First-principles data

1. 3-fold coordinated VO with neighboring Ti and Sr in HfO2 for Δμ(O) = −2 eV: r2SCAN (Freysoldt) U_eff 0.655 eV, BE 2.89 eV